First-principles data

| formula | space group | system | theory | remark | formation enthalpy [eV per atom] |
|---|---|---|---|---|---|
| MgZnTe2 | P-4m2, tetragonal | - | DFT-PBE | - | -0.7 |
| In2Ga2SeTe3 | Pmm2, orthorhombic | - | MACE-MPA-0 (machine-learned potential) | - | -0.3 |
| AuLi2Cl3 | Cmcm, orthorhombic | - | SevenNet-0 (machine-learned potential) | - | -1.3 |
| Cs2CuAlBr6 | Fm-3m | - | DFT-PBE | - | -1.3 |
| NbCoNiSi2 | I-4m2, tetragonal | - | PET-OMat-S (machine-learned potential) | - | -0.6 |
| MgGeO2 | P4/nmm, tetragonal | - | DFT-r2SCAN | doubtful: it includes the strain energy of another functional's geometry | -1.7 |
| Cd2Mg2S3Se | Pmm2, orthorhombic | - | PET-MAD-S 1.6+D3(BJ) (machine-learned potential) | - | -1.2 |
| TiZn2 | I4/mmm | - | PET-OMat-S (machine-learned potential) | - | -0.2 |
| InGaSe2 | - | ultrathin sheet | DFT-PBE | - | -0.5 |
| MnIrAl2 | P4/mmm | - | DFT-PBEsol | - | -0.6 |
| Pr3Co6Cd2 | Im-3m, cubic | - | DFT-PBE | - | 0.1 |
| Rb2Co3HfF12 | R-3m, rhombohedral | - | PBE+U | - | -3.0 |